First-principles data

amorphous Si$_2$N$_2$O with surface concentrations [NH$_2$] = 1.7 nm⁻², [OH] = 3.4 nm⁻² and [NH] = 3.4 nm⁻², etch step (*NH)2(*O)Si(OH) + HF(g) + H2O(g) → (*NH)2SiF(OH) + *OH + H2O(g) (HF breaking the Si-O back bond, with H2O as the proton's relay), at the silicon atom that originally has 1.62 and 1.66 Å Si-O bonds and 1.70 and 1.73 Å Si-N bonds, losing the 1.66 Å bond, 1.18 nm² per cell; RPBE//r2SCAN+rVV10 (remark: r2SCAN+rVV10 missed its lab check on barriers; a lower path may exist; its edge-sharing tetrahedra may be unusually reactive; one patch of a glass that a learned potential made; one site of one small amorphous model; the surface is metastable, as it has a lower form); activation energy from the adsorbed state: 2.85 eV; E$_{TS}$ (relative to separated reactants): 2.04 eV; backward barrier from the surface-bound products: 2.68 eV
4H-SiC (P6$_3$mc, no. 186), niobium at the silicon position, 4H polytype, quasi-cubic Si site, q = -1, spin moment 2 μ$_B$, defect density 1e20 cm⁻³, without phonon-carrier scattering, isotropic average; HSE06 (partly with r2SCAN force constants) + T-matrix and Boltzmann transport (remark: the same calculation in r2SCAN missed its lab check on dopants that give free carriers; the defect's scattering is probably a little low; leaves out scattering by the defect's spin or reorientation; rough, as its electronic state depends on the k-points); lattice thermal conductivity at 300 K with defect scattering from force-constant changes only: 251 W/(m K)
wurtzite AlN (P6$_3$mc, no. 186), scandium–yttrium complex (Sc$_{Al}$–Y$_{Al}$), charge -1, spin 1/2, about C1 symmetry, nucleus: Al with 4 N at 1.87 to 1.90 Å, 5.31 Å from the atom with the most spin; PBEsol on HSE06 geometries (remark: the isotropic part lacks core polarization); isotropic hyperfine parameter a for ²⁷Al: 31.8 MHz; ²⁷Al anisotropic hyperfine constant b (A∥ = a + 2b): 0.86 MHz
gas-phase dissociative electron attachment e⁻ + AsH$_2$(hmds) → AsH$_2$ + hmds⁻, hmds: bis(trimethylsilyl)amido; r2SCAN-D4//ωB97X-D3(BJ) (remark: not checked against measurements); 0 K thermochemical limit for the reaction: 0.19 eV
reaction [Ge(H$_2$O)$_4$]²⁺ + HPO$_4$²⁻ ⇌ [Ge(H$_2$PO$_4$)(OH)(H$_2$O)] + 2 H$_2$O in aqueous solution, ligand, in any protonation state: phosphate; LC-ωPBE-D3(BJ)/SMD//B3LYP-D4 with no outer waters (remark: the same calculation in ωB97M-V/SMD missed its lab check; the method's mean absolute error on like measurements is 10.4 log units); lg K for complex formation at 25 °C: 32.2
elementary step Mo((CH$_3$)$_3$CN)2Cl$_2$* → Mo((CH$_3$)$_3$CN)2Cl* + Cl* on an B-precovered (24.0 nm⁻²) Mo(110) slab, 1.75 nm² surface supercell; optB88-vdW//rev-vdW-DF2 (remark: the same calculation in rev-vdW-DF2 missed its lab check on clean surfaces' barriers; the barrier may be far too high, as the path may not begin at the reactant's lowest pose; the search may have missed a lower arrangement of the layer; no saddle was found on the path; the clean surface's value is doubtful); highest energy along the proposed pathway minus the clean-surface value, both relative to the gas phase: 2.87 eV
F_O in amorphous In-Ga-Zn-O (In:Ga:Zn = 5:1:6); HSE06 (relaxed in HSE06) (remark: a learned potential made the glass; not checked against measurements; some of the neutral vacancies are shallow in r2SCAN, and may ionise in a larger cell); standard deviation over sites of the Fermi level, counted upwards from the conduction band minimum, at which the ion takes two electrons and parts into a neutral O vacancy and a distant ion (charge +1): 0.27 eV
H interstitial near the polar-face interfaces of SiO$_2$ on 4H-SiC, model 3, 0.1 Å into the amorphous SiO2 from interface 2, the C face, (000-1), of 4H-SiC against SiO2, bonded to 1 C at charge +1, bonded to 1 Si at charge -1; TASK (remark: one site in one model; its depth differs with its charge; the same calculation in HSE06 missed its lab check); Fermi level above the 4H-SiC VBM at which charge states +1 and -1 have equal formation energy: 1.97 eV
amorphous SiO$_2$ with 4.1 OH/nm², band of the symmetric Si-O stretch of O bonded to C and Si (mixed with the Si-C stretch of CH2 bonded to C and Si; one mode per cell) at the reacting site after the step O-H* + Si(nPr)(OMe)3 → O-Si(nPr)(OMe)2* + MeOH, 1.5 nm² supercell; rev-vdW-DF2 (remark: not checked against measurements; one small patch, and a learned potential made the glass; the product may have lower forms); integrated IR absorption intensity per cell, polarised along the surface normal: 55 km/mol
vapor-phase conversion of WF$_6$ to W(CH$_3$C(O)O)F$_5$ by protonolysis with CH$_3$C(O)OH (byproduct HF); transition-state theory with Eckart tunneling on ωB97M-V//ωB97X-D3(BJ) (ωB97X-V for some structures) (remark: this method missed its lab check on rates); log10 k$_{HPL}$ at 100 °C (k in cm³/molecule/s): -21.7; log10 k$_{HPL}$ at 200 °C (k in cm³/molecule/s): -20.1; log10 k$_{HPL}$ at 300 °C (k in cm³/molecule/s): -19.1; log10 k$_{HPL}$ at 400 °C (k in cm³/molecule/s): -18.4
hydroxylated anatase TiO$_2$(001) surface with a terminal OH density of 4.7 nm⁻², reaction (O)2Ti(NMe2)2* + H2O → (O)2Ti(NMe2)(OH)* + HNMe2 (co-reactant's ligand exchange; following O-H* + Ti(NMe2)4 → O-Ti(NMe2)3* + HNMe2 and then O-H* + O-Ti(NMe2)3* → (O)2Ti(NMe2)2* + HNMe2; the grafted Ti is bonded to two O of the surface), surface cell area 1.28 nm²; HSE06-D3(BJ)//r2SCAN+rVV10 (remark: not checked against measurements; other bonds change too; the starting fragment isn't quite the equation's); E$_{ads}$ before reaction (negative = bound): -0.89 eV
O vacancy with added 2 H near the interface of HfO2/SiO2 on Si(001), a-SiO$_2$ region, 0.1 Å from interface 1 (top face of Si(001) facing SiO$_2$); TASK (remark: one site in one model; a metastable level in HSE06; the passivant doesn't stay bonded at the defect; the same calculation in HSE06 missed its lab check); (+2/+1) charge transition level above the Si VBM: 0.17 eV
amorphous 2:1:3 indium-gallium-zinc oxide, O atom (bonded to 1 In and 3 Zn; 3.43 Å from the defect) at an O vacancy holding one H (charge +1; as H on metal; the missing O was bonded to 3 In and 1 Zn; nearest metals In at 2.0 Å, Zn at 2.3 Å, In at 2.4 Å, In at 2.5 Å and Zn at 2.8 Å); DFT-r2SCAN (remark: such values missed their lab check; a learned potential made the glass); ¹⁷O NMR quadrupolar coupling parameter C_Q: 2.62 MHz; quadrupole asymmetry parameter η: 0.61
hexagonal BN, boron-on-nitrogen antisite, at the measured lattice, charge -1, spin 1/2, about C3v symmetry, nucleus: N with 3 B at 1.42 to 1.46 Å, 2.61 Å from the atom with the most spin, mean of 6 alike; DFT-HSE06; principal component of A(¹⁴N) with the smallest absolute value: 0.56 MHz; ¹⁴N principal hyperfine coupling constant (middle by magnitude): -0.75 MHz; A(¹⁴N) principal value (largest in magnitude): -1.22 MHz; core contribution to A$_{iso}$(¹⁴N): -0.46 MHz
amorphous Ga2O3, Ga atom (bonded to 4 O at 1.81 to 1.86 Å), defect-free, quenched sample 5; DFT-r2SCAN (remark: such values missed their lab check; a learned potential made the glass); ⁷¹Ga quadrupole coupling constant (C_Q): 11.1 MHz; quadrupole asymmetry parameter η: 0.68
W(110) (clean), band of the C-O stretch of O bonded to C and two W (the lower in wavenumber of 2 such; one mode per cell) at the reacting site after the step Mo(CO)6 → Mo(CO)5* + CO*, 1.1 nm² supercell; DFT-PBEsol (remark: the product may have lower forms); average interatomic distance in the bonds that stretch: 1.395 Å
the reaction RuO(C6H6)* → RuO* + C6H6* on Ru(0001); harmonic transition-state theory on r2SCAN+rVV10//rev-vdW-DF2 (remark: the same calculation in rev-vdW-DF2 missed its lab check on barriers; an adsorbate's ring lies on the surface, and has nearly left its metal); 200 °C forward rate constant, log10(k/s⁻¹): 9.9; 300 °C forward rate constant, log10(k/s⁻¹): 10.4; 400 °C forward rate constant, log10(k/s⁻¹): 10.8
monoclinic ZrO2 (P21/c), C on O's site next to Cl on O's site, charge -2, spin 1/2, on the O site with 4 Zr at a mean 2.21 Å and the O site with 3 Zr at a mean 2.09 Å, about C1 symmetry, nucleus: Zr with 6 O at 2.11 to 2.28 Å and 1 Cl at 2.41 Å, with the most spin; r2SCAN on HSE06 geometries (remark: not checked against measurements); C$_Q$(⁹¹Zr): -22.7 MHz
(V_O + H) complex near the interface of an amorphous Al$_2$O$_3$ layer on ZnO(11$\bar{2}$0), 0.5 Å into the a-Al$_2$O$_3$ from interface 1; DFT-HSE06 (remark: one site in one model; a lower structure may be missing; the passivant doesn't stay bonded at the defect; its depth differs with its charge; not checked against measurements); energy gain upon attaching an isolated hydrogen atom with the electron chemical potential at the VBM of ZnO: 4.77 eV; energy cost of removing the bound H as a free atom with E$_F$ at mid-gap of ZnO: 3.50 eV; H binding energy E$_b$ (free-atom reference, positive if bound, E$_F$ at the ZnO CBM): 2.24 eV
excess Ta atom in non-crystalline Mo$_2$C, largest interstitial voids as initial sites, relaxed, arithmetic mean over sites; PBEsol on r2SCAN geometries (remark: the same calculation in r2SCAN missed its lab check; a learned potential made the glass; other atoms move most in some hops; some hops don't start from their lowest state; single hops understate the barrier to diffusion); lowest barrier for a single hop: 2.17 eV; transition-state solution energy for the easiest hop, relative to bulk tantalum: 2.93 eV
layered hexagonal (held flat) AlN with Sr on 8.33% of the cation sites and Sn on 8.33% of the cation sites, stress-free, one quasi-random Al40Sr4Sn4N48 cell; r2SCAN+rVV10 (remark: not checked against measurements); unit-cell parameter a: 3.395 Å; unit-cell parameter c: 4.367 Å
amorphous 1:4:1 indium-gallium-zinc oxide, O atom (bonded to 1 In and 2 Ga at 1.82 to 2.16 Å), pristine structure from quench run 7; DFT-r2SCAN (remark: such values missed their lab check; a learned potential made the glass); ¹⁷O NMR quadrupolar coupling parameter C_Q: 4.95 MHz; quadrupole asymmetry parameter η: 0.22
the reactant complex of the gas-phase ligand exchange RhCl3 + SiH2Cl2 → RhHCl2 + SiHCl3, singlet; ωB97M-V//ωB97X-D3(BJ) (remark: not checked against measurements; a ground state's spin is unsure); relative enthalpy ΔH at 298 K (isolated reactants taken as zero): -63.2 kJ mol⁻¹
ScAl (Pm-3m), Sb migration by the vacancy mechanism, on Al's site, paired with a vacancy of Al; DFT-r2SCAN (remark: not checked against measurements); solute–vacancy binding energy (positive = attractive): 0.44 eV